At the HSE06 hybrid DFT level, a hafnium vacancy neighboring an oxygen vacancy in ferroelectric orthorhombic hafnium oxide (remark: v_Hf–v_O(-6) may not be converged; v_Hf(-4) may not be converged; v_Hf can rearrange into a lower defect) shows an association energy for Fermi energy at the conduction band edge (> 0 is attractive) of -0.47 eV. According to PBE0, substitutional beryllium on the gallium site neighboring substitutional chlorine on the oxygen site in β-gallium oxide has an association energy for Be<sub>Ga</sub><sup>1+</sup> + Cl<sub>O</sub><sup>1+</sup> -> (Be<sub>Ga</sub>–Cl<sub>O</sub>)<sup>2+</sup> (> 0 is attractive) of 0.56 eV, an association energy for Be<sub>Ga</sub><sup>0</sup> + Cl<sub>O</sub><sup>1+</sup> -> (Be<sub>Ga</sub>–Cl<sub>O</sub>)<sup>1+</sup> (> 0 is attractive) of 0.77 eV and an association energy for Be<sub>Ga</sub><sup>1-</sup> + Cl<sub>O</sub><sup>1+</sup> -> (Be<sub>Ga</sub>–Cl<sub>O</sub>)<sup>0</sup> (> 0 is attractive) of 1.41 eV. According to HSE06 hybrid DFT, a zirconium vacancy neighboring interstitial hydrogen in m-zirconia (remark: the host may rearrange around v_Zr–H_i(0); the host may rearrange around v_Zr(-1); v_Zr can rearrange into a lower defect) has an association energy for V<sub>Zr</sub><sup>1-</sup> + H<sub>i</sub><sup>1+</sup> -> (V<sub>Zr</sub>–H<sub>i</sub>)<sup>0</sup> (> 0 is attractive) of 1.56 eV.